crystal & symmetry & theory & remark & total energy with respect to the P6/mmm structure [meV atom⁻¹] \\
\hline
WS$_3$ & #130 & DFT-r2SCAN & doubtful: it includes the strain energy of another functional's geometry & -325.3 \\